| Formula | Symmetry | Case | Theory | Remark | Result |
|---|---|---|---|---|---|
| orthorhombic AuTe2Cl | No. 63 | DFT-r2SCAN optimised structure, a_0 < c_0 < b_0 | HSE06 | without dispersion, so weakly bound layers or chains may lie too far apart; its Fermi surface is small, so slight doping could change this greatly | product ρλ of resistivity and mean free path (constant mean free path, along a) 299 ×10⁻¹⁶ Ω m²; product ρλ of resistivity and mean free path (constant mean free path, along b) 8310 ×10⁻¹⁶ Ω m²; product ρλ of resistivity and mean free path (constant mean free path, along c) 506 ×10⁻¹⁶ Ω m²; product ρλ of resistivity and mean free path (constant mean free path, from the conductivity's mean over directions) 552 ×10⁻¹⁶ Ω m² |
| Co(tmeda) adsorbed on Si-terminated CoSi2(111) precovered with 16.1 Si per nm² | - | 1.12 nm² cell, tmeda: tetramethylethylenediamine | r2SCAN+rVV10//rev-vdW-DF2 | the same calculation in rev-vdW-DF2 missed its lab check on clean surfaces | formation energy (against Co(s), CH4(g), NH3(g) and H2(g)) 5.05 eV; change in adsorption energy from the clean surface (positive if weaker) 0.66 eV |
| GaAs | F-43m | Fe on Ga's site at the Ga core of the 30° Shockley partial, Burgers vector 1/6⟨112⟩, line along ⟨110⟩, glide plane (111), core structure: glide set, with its core atoms paired along the line, one defect per 16.0 Å of line | HSE06 on r2SCAN geometries | the same calculation in r2SCAN missed its lab check in Si | binding energy to the dislocation (positive if they attract, charge 0) 0.18 eV |
| amorphous InGaZnO4 with a low mass density of 4.75 g cm⁻³ | - | Zn atom (bonded to 4 O; 3.27 Å from the defect) at an O vacancy (charge +2; the missing O was bonded to 1 In and 2 Ga; nearest metals In at 2.5 Å, Ga at 2.6 Å, Ga at 2.8 Å, Zn at 3.3 Å and Zn at 3.3 Å) | LAK on r2SCAN geometries | such values missed their lab check; a learned potential made the glass | quadrupole coupling C_Q of ⁶⁷Zn 25.1 MHz |
| clean tungsten (110) surface | - | reaction Mo(NtBu)2(NMe2)2 → Mo(NtBu)2(NMe2)* + NMe2* (Mo(NtBu)2(NMe2)2 = bis(tert-butylimido)bis(dimethylamido)molybdenum) at a full inhibitor layer of (dimethylamino)trimethylsilane (bound by SiMe3(NMe2) → SiC5H14N* + ½ H2; 2.0 per nm²), less one molecule per cell,, supercell area of 1.48 nm² | optB88-vdW//r2SCAN+rVV10 | not checked against measurements; an unconfirmed saddle; the inhibitors move aside, over an unknown barrier | transition-state energy (relative to the separated reactants) -2.72 eV; activation barrier (from the adsorbed state) 0.33 eV; shift of the transition-state energy by the inhibitor (inhibited less uninhibited surface, each at its best site) 2.07 eV |
| the gas-phase dissociative ionization e⁻ + SF3Br → SF2Br⁺ + F + 2 e⁻ | - | - | PBE0-D3(BJ)//ωB97X-D3(BJ) | not checked against measurements | thermochemical threshold energy at 0 K 11.70 eV |
| insertion reaction SiH3N(CH3)2 + SiF2 → CH3N(CH3)SiH2SiHF2 in the gas phase | - | - | r2SCAN-D4//ωB97X-D3(BJ) | the same calculation in ωB97M-V missed its lab check on activation energies | activation enthalpy at 298 K (from separated reactants, singlet path) 34.8 kJ/mol |
| a free-standing (100) film of 8 cation layers cut from rock salt (Fm-3m) MgO | - | 2×2 cell, with 2 HF taken up on each face per 35 Å² cell | r2SCAN+rVV10 | not checked against measurements; sensitive to the arrangement of H; the k-mesh can miss a band edge | electron affinity (from the bulk band edge, mean of both faces) 0.83 eV |
| amorphous 2:1:3 indium-gallium-zinc oxide | - | O atom (bonded to 1 In, 1 Ga and 1 Zn; 2.82 Å from the defect) at an O vacancy holding one H (charge -1; as H on metal; the missing O was bonded to 2 In, 1 Ga and 1 Zn; nearest metals In at 2.1 Å, Zn at 2.1 Å, Ga at 2.1 Å, In at 2.2 Å and Zn at 3.3 Å) | r²SCAN | such values missed their lab check; a learned potential made the glass; metals trap two of the electrons, and in HSE06 such forms are almost never as stable as charge +1; includes a lasting rearrangement of the glass; the sign means little, as η is near 1 | quadrupole coupling C_Q of ¹⁷O -2.69 MHz; field-gradient asymmetry η 0.96 |
| SiH4/Cl/Si0.5Ge0.5(100)-(2×1) with 1 ML Cl, i.e. one Cl per surface dimer atom | - | coverage 0.82 × 10¹⁴ cm⁻², molecular state | r2SCAN+rVV10 | one random arrangement of the alloy | deformation energy of the surface 0.00 eV; deformation energy of the adsorbate 0.00 eV; interaction energy of the deformed adsorbate and surface -0.14 eV; nonlocal dispersion term of the adsorption energy -0.09 eV; zero-point energy change on adsorption 0.02 eV; highest harmonic wavenumber of the adsorbate 2242 cm-1 |
| ScAl7N8 | Cm | interstitial Zn, an ordered alloy | DD-RSH-CAM | a charge may not be stable; a lower state may be missing; this method missed its lab check | lowest stable charge -2 e |
| amorphous SiO2 film surface with an areal OH density of 4.1/nm² | - | reaction [C2H3O2]* + AlMe3 → Me* + [C2H3O2]AlMe2 (AlMe3 = trimethylaluminium) at a full inhibitor layer of acetic acid (bound by AcOH + OH* → C2H3O2* + H2O; 3.4 per nm²), less one molecule per cell,, surface cell area 1.45 nm², p = 10 Pa | transition-state theory on HSE06-D3(BJ)//r2SCAN+rVV10 | not checked against measurements; from a constrained structure, not a true saddle; one patch of a glass that a learned potential made; the slab has a lower form; with estimated vibrations | log10 of the net rate per site in s⁻¹, ignoring competing reactions (150 °C) -2.4; log10 of the net rate per site in s⁻¹, ignoring competing reactions (250 °C) -2.2; log10 of the net rate per site in s⁻¹, ignoring competing reactions (350 °C) -2.0 |
| gaseous [Cu(iPr-amd)]2 | - | name: (N,N'-diisopropylacetamidinato)copper dimer | ωB97M-V//ωB97X-D3(BJ) | - | change in the cation's energy on relaxing from the neutral's geometry -0.22 eV |
| gas-phase reaction Al(EtCp)(CH3)2 → Al(CH3)2 + EtCp | - | - | ωB97M(2)//PBE0-D3(BJ) | not checked against measurements | reaction enthalpy at 298 K 336.1 kJ/mol |
| amorphous In-Ga oxide (In:Ga = 1:1) | - | Ga atom (neighbours O at 1.79, 1.83, 1.92, 1.99 and 2.12 Å; nearest metal Ga at 2.88 Å; 2.44 Å from the defect) at interstitial H (charge +1; as a hydroxyl; nearest metals Ga at 2.4 Å, In at 2.6 Å, Ga at 2.9 Å, In at 3.0 Å and In at 3.2 Å) | LAK ΔSCF on r2SCAN geometries | not checked against measurements; a learned potential made the glass; without the cell's charged background, about 0.2 eV higher per unit of positive charge | core-level Ga 2p binding-energy shift (relative to its element's mean in the defect-free film) 0.14 eV |
| indium gallium oxide (amorphous, 1 In per 5 Ga) | - | Ga atom (neighbours O at 1.84, 1.86, 1.88 and 1.97 Å; nearest metal Ga at 2.74 Å; 4.12 Å from the defect) at an O vacancy (charge +1; the missing O was bonded to 1 In and 2 Ga; nearest metals Ga at 1.8 Å, In at 2.0 Å, Ga at 2.5 Å, Ga at 3.4 Å and Ga at 3.5 Å) | HSE06 on r2SCAN geometries | a learned potential made the glass | net s spin on the atom (in its PAW sphere) 0.007 electrons; net p spin on the atom (in its PAW sphere) 0.006 electrons; net d spin on the atom (in its PAW sphere) 0.001 electrons |
| regular Zn-O bond near the a-SiO2/a-InGaZnO4 interface | - | 0.6 Å into the amorphous SiO2 from interface 1, total charge 0, reaction: among the atoms of Zn-O + NH3, a step that breaks In-O, In-O, Zn-O, Zn-O, Zn-O, Si-N and N-H and forms In-O, Zn-N, Zn-O, Zn-N and O-H | r2SCAN+rVV10 + transition-state theory with a kT/h prefactor | one path at one site in one model; a more direct path may be much lower; may include a change elsewhere in the stack; not checked against measurements | log10 of the zero-point-corrected forward rate per second (at 125 °C) -37.4; log10 of the zero-point-corrected forward rate per second (at 400 °C) -16.6; log10 of the zero-point-corrected reverse rate per second (at 125 °C) -8.6; log10 of the zero-point-corrected reverse rate per second (at 400 °C) 0.4 |
| Al + Nb system (two neutral atoms in free space) | - | energies in the center-of-mass system, collision at zero impact parameter, lowest state found | scalar-relativistic r2SCAN | not checked against measurements | distance of closest approach (at 1 eV) 1.914 Å; distance of closest approach (at 3 eV) 1.777 Å; distance of closest approach (at 10 eV) 1.542 Å; distance of closest approach (at 30 eV) 1.291 Å; distance of closest approach (at 100 eV) 1.011 Å; distance of closest approach (at 300 eV) 0.740 Å |
| reaction Ir(C2H4)2Cp(g) → Ir(s) + 23/4 C(s) + 13/4 CH4(g) | - | - | r2SCAN+rVV10//rev-vdW-DF2 | this method missed its lab check, putting depositions too far uphill | electronic reaction energy -5.27 eV; reaction free energy with each gas at 1 bar (200 °C) -6.58 eV; reaction free energy with each gas at 1 bar (300 °C) -6.82 eV; reaction free energy with each gas at 1 bar (400 °C) -7.06 eV |
| V_Ga near the interface of pseudomorphic Al0.5Ga0.5N on GaN(0001) | - | interface 2: N-polar GaN(000-1) in contact with Al0.5Ga0.5N, site 6.0 Å into Al0.5Ga0.5N with 4 N neighbours | HSE06 | one site in one model; a metastable level; the defect moves or rebonds away from this site; a broken-symmetry spin state; this method missed its lab check; includes rebonding | vertical level above valence band of GaN (charge +2 to +1) 2.67 eV; relaxation energy after the vertical transition (charge +2 to +1) 2.51 eV; mass-weighted displacement ΔQ between the charge states (+2/+1) 10.6 amu^½ Å |
| OH adlayer on the Ni/Si-terminated NiSi(010) surface (b < a < c) | - | A = 1.16 nm² | rev-vdW-DF2 | the surface itself rearranges | work function (8.7 per nm²) 4.70 eV; mean Bader charge per adsorbate (8.7 per nm²) -0.79 e; work function (10.4 per nm²) 4.20 eV; mean Bader charge per adsorbate (10.4 per nm²) -0.79 e; work function (12.1 per nm²) 4.07 eV; mean Bader charge per adsorbate (12.1 per nm²) -0.78 e |
| gas-phase reaction AsCl2(NEtMe) → AsCl2 + NEtMe | - | - | ωB97M-V//PBE0-D3(BJ) | not checked against measurements | bond dissociation enthalpy at 298 K 246.0 kJ/mol; Gibbs energy of reaction at 298 K and 1 bar 189 kJ/mol; Gibbs energy of reaction at 500 K and 1 bar 150 kJ/mol; Gibbs energy of reaction at 700 K and 1 bar 112 kJ/mol |
| polar orthorhombic Hf0.5Zr0.5O2 doped with 3.12% Ca (cation-site basis) with both compensating (1.56%) and uncompensated (3.12%) vacancies on the O sites | - | stress-free, one Zr16Hf15CaO61 SQS, monodomain, 1 = long axis, 3 = polarization direction with fluorite as the nonpolar reference | PBEsol | not checked against measurements | elastic constant C11 363 GPa; elastic constant C22 370 GPa; elastic constant C33 363 GPa; elastic constant C23 126 GPa; elastic constant C13 118 GPa; elastic constant C12 146 GPa |
| zero-bias MIM junction of FE Hf0.5Zr0.5O2(001) (Pca2_1) with Mo(110) on both sides | - | 8 cation planes thick, ordered alloy, bcc Mo strained to fit the film, abrupt single-domain model, polarization counted from cubic fluorite, with 1/2 O removed and 1/2 F added for each outermost cation at its top interface, at the bottom electrode | PBEsol on r2SCAN+rVV10 geometries | the same calculation in r2SCAN+rVV10 missed its lab check; includes any change in the interface's bonding | change in the electron barrier on polarization switching (pointing away from the electrode minus toward it) 0.20 eV |
| Sn-doped InAs (F-43m, 6.6×10²⁰ cm⁻³, 3.7% of In sites substituted) | - | non-SOC calculation, ordered array of charge-neutral dopants, undoped r2SCAN+rVV10 cell parameters | LAK on r2SCAN geometries | not checked against measurements | shift of the valence band edge on doping (aligned at the host's cores) -0.041 eV; spectral weight kept by the valence band edge 99 %; share of the valence band edge on Sn 0.6 %; shift of the conduction band edge on doping (aligned at the host's cores) -0.128 eV; spectral weight kept by the conduction band edge 94 %; share of the conduction band edge on Sn 4.8 % |
| gallium zinc oxide (amorphous, 1 Ga per 2 Zn) | - | Ga atom (neighbours O at 1.82, 1.83, 1.87 and 1.90 Å; nearest metal Zn at 3.03 Å; 4.18 Å from the defect) at interstitial H (charge 0; as H on metal; nearest metals Zn at 1.7 Å, Ga at 1.9 Å, Ga at 2.7 Å, Zn at 2.9 Å and Ga at 2.9 Å) | LAK on r2SCAN geometries | a learned potential made the glass; the structure isn't a minimum in HSE06; this form is never the stable one in HSE06 | net s spin on the atom (in its PAW sphere) 0.001 electrons; net p spin on the atom (in its PAW sphere) 0.004 electrons; net d spin on the atom (in its PAW sphere) 0.002 electrons |
| bare β-Ga2O3(010) | - | surface O atom (bonded to 2 Ga, and to Hf of the adsorbate; 0.1 Å above the adsorbate-free surface's top heavy atom) beside the adsorbed product of the step HfCl4 → HfCl3* + Cl*, coverage 0.73 per nm² | r2SCAN+rVV10 | the surface is metastable, as it has a lower form; the product may have lower forms | shortest bond length O-Ga 1.89 Å; longest bond length O-Ga 2.05 Å; bond length O-Hf (to the adsorbate) 2.02 Å |
| wurtzite ZnO | - | phosphorus incorporated on the oxygen sublattice, q = -1, defect density 1×10²⁰ cm⁻³, without phonon-carrier scattering, orientational average | r2SCAN + T-matrix and Boltzmann transport | this method missed its lab check on dopants that give free carriers; the defect's scattering is probably a little low; the change in the bonds probably reaches beyond the atoms calculated | reduction of the lattice thermal conductivity at 300 K 30 %; added thermal resistivity at 300 K 8.7 m K/kW |
| the gas-phase reaction MoOCl4 + SiF(OSiH3)3 → MoOCl3F + SiCl(OSiH3)3 | - | second reactant: a molecular model of a fluoride; surface modeled: silica | PW6B95-D3(BJ)//ωB97X-D3(BJ) | not checked against measurements | activation enthalpy at 298 K (from separated reactants, singlet path) 77.2 kJ/mol |
| indium zinc oxide (amorphous, 1 In per 1 Zn) | - | Zn atom (bonded to 4 O at 1.93 to 2.08 Å), defect-free, melt-quenched sample 2 | LAK on r2SCAN geometries | such values missed their lab check; a learned potential made the glass | quadrupole coupling C_Q of ⁶⁷Zn -16.3 MHz |
| the reaction Ru(Me-amd)2(CO)* → Ru(Me-amd)2* + CO* on Ru(10-15) | - | Me-amd: N,N'-dimethylacetamidinate | rev-vdW-DF2 | this method puts whole depositions too far uphill | reaction energy (each species adsorbed separately) -0.45 eV |
| Si(100)-(2×1), with one NH2 and one H on each dimer, and every NH2 on the same side of the row | - | band of the rock of CH3 bonded to Si (the 2nd highest in wavenumber of 3 such; 2 modes per cell) at the reacting site after the step N-H* + SiMe3(NMe2) → N-SiMe3* + HNMe2, 1.2 nm² cell | PBEsol | not checked against measurements; the product may have lower forms; rough, from few k-points | infrared intensity (per cell, summed over both in-plane directions) 60 km/mol |